A Ga-for-Sn substitution in a sheet of Sn2MoHfSe8 (1-in-6 replacement) was studied in DFT (r2SCAN) (remark: doubtful: the cells may differ in a second way, such as a distortion that only some of them made, so their differences needn't come from the stated change), where its work function equals 5.69 eV.
A neutral N interstitial in Ti2CrCN2 (I4mm) (30-atom cell, from the pure elements) was studied in DFT-PBEsol (remark: not the ground state), where its formation energy equals 2.15 eV.
Within DFT (r2SCAN), GaRhY(010) (Pnma, No. 62) (6.4 Å thick film) is found to have a mean distance to the nearest neighbour of 2.612 Å, a distance between the film's outermost nuclei of 4.208 Å and a shortest distance between two atoms of 2.510 Å.
Within SevenNet-l3i5 (machine-learned potential), Ti4C3S (P63/mmc, No. 194) is found to have an elastic constant C44 of 137.8 GPa and a Poisson's ratio (Hill average) of 0.245.
Within DFT-PBEsol, Ni3SrGe2(10-10) (P63/mmc, No. 194) (6.9 Å thick film) is found to have a work function of 4.20 eV.
Within DFT (LDA), Mg3BN3(110) (P4/mmm, No. 123) (10.9 Å thick film) is found to have an electron affinity of 3.54 eV.
AlFe2Hf (P4/mmm, No. 123) was studied in DFT-PBEsol, where its bulk modulus equals 183 GPa.
A Mn-for-Ni substitution in D011 Al3Ni (1-in-8 replacement) was studied in DFT-PBEsol, where its density of states within about 0.4 eV of the Fermi level equals 0.358 states/eV per atom.
A neutral C interstitial in CoLaC (P42/mmc, No. 131) (24-atom supercell) was studied in DFT (LDA), where its density of states within about 0.4 eV of the Fermi level equals 0.645 states/eV per atom.
Within DFT (r2SCAN), neutral antisite Au on the In sublattice in InAu3Sc2 (P-3m1, No. 164) (relative to the pure elements, supercell of 36 atoms) is found to have a formation energy of 0.25 eV.
Within HSEsol, ZnHgMgTe3(010) (Cm, No. 8) (4.5 Å thick film) is found to have an ionization energy of 5.97 eV.
A neutral N interstitial in Ga2CaSiN4 (I-42m, No. 121) (relative to the pure elements, supercell of 32 atoms) was studied in DFT (LDA) (remark: doubtful: it includes the strain energy of another functional's geometry), where its formation energy equals 2.97 eV.
Within DFT-PBEsol, Al6GaAg2(100) (C2/m, No. 12) (8.5 Å thick film) is found to have a surface energy of 1.07 J/m2.
Within r²SCAN+D3(BJ)-ATM, InPd2BaGe(100) (P4/nmm, No. 129) (9.0 Å thick film) is found to have a surface energy of 0.93 J/m2.
A W-for-Sc substitution in CuIrSc2 (Fm-3m, No. 225) (1-in-16 replacement) was studied in DFT (r2SCAN), where its density of states within about 0.4 eV of the Fermi level equals 0.588 states/eV per atom.
AuPtCa4(001) (C2/c, No. 15) (5.5 Å thick film) was studied in DFT-PBEsol, where its density of states within about 0.2 eV of the Fermi level equals 0.682 states/eV per atom.
Within DFT (r2SCAN), Nb2Zr3N5 (C2/m, No. 12) is found to have a lattice constant a of 10.67 Å, a lattice constant b of 3.193 Å, a lattice constant c of 7.771 Å, a density of 7.612 g/cm³, a mean distance to the nearest neighbour of 2.225 Å and a β of the conventional cell of 119.2 °.
AgPd2Ca3 (P4/mmm, No. 123) was studied in DFT (LDA), where its density of states within about 0.4 eV of the Fermi level equals 0.404 states/eV per atom.
A neutral C monovacancy (5-fold site) in Hf6C5 (R-3m, No. 166) (in the carbon-rich limit, using a cell of 33 atoms) was studied in PET-MAD-S 1.6 (machine-learned potential), where its formation energy equals 1.23 eV.
The (010) surface of RhSbO4 (P21/c) (4.6 Å film) was studied in DFT-PBEsol, where its ionization energy equals 7.01 eV.
Within SevenNet-0 (machine-learned potential), HfSi2C3 (P3m1) is found to have an elastic constant C44 of 27.96 GPa and a Poisson's ratio (Hill average) of 0.359.
Within BLYP, ordered Mg0.2Zn0.8Rh(110) (P4/mmm, No. 123) (6.4 Å thick film) is found to have a density of states within about 0.2 eV of the Fermi level of 0.968 states/eV per atom.
Within r²SCAN+SOC, neutral antisite Pt on the Bi sublattice (site 1 of 2) in Bi5PtSr8 (I-4, No. 82) (relative to the pure elements, supercell of 28 atoms) (remark: doubtful: it includes the strain energy of another functional's geometry) is found to have a formation energy of 1.11 eV.
KAs(001) (P212121, No. 19) (11.5 Å thick film) was studied in HISS, where its calculated smallest direct gap equals 1.482 eV.